HSE06+D3 gives WMoSe4 (No. 6) an energy per atom referenced to the P-6m2-ordered phase with 0% unlike pairs of -2.637 meV atom⁻¹.

DFT-HSE06 predicts that Hf4TeS (No. 187) (P-6m2 atomic arrangement with 50% mixed pairs) (remark: doubtful: it includes the strain energy of another functional's geometry) has an energy per atom referenced to the P-6m2-ordered phase with 0% unlike pairs of 45.34 meV atom⁻¹.

PET-MAD-S 1.6 (machine-learned potential) gives Cs2AgAuS2 (No. 187) (P-6m2 atomic arrangement with 50% mixed pairs) an energy per atom referenced to the P-6m2-ordered phase with 0% unlike pairs of 1.720 meV atom⁻¹.

PET-OMAD-S (machine-learned potential) gives WMoS4 (No. 187) (P-6m2 atomic arrangement with 50% mixed pairs) (remark: doubtful: it includes the strain energy of another functional's geometry) an energy per atom referenced to the P-6m2-ordered phase with 0% unlike pairs of -2.397 meV atom⁻¹.

DFT-r2SCAN gives Cs2Zn2SbP (Pmma) an energy per atom referenced to the P-6m2-ordered phase with 0% unlike pairs of -39.21 meV atom⁻¹.